DFT results

With HSE06, we obtain for BiAuS₂ [R3̄m] a theoretical smallest direct band-gap energy E_g,dir of 1.37 eV.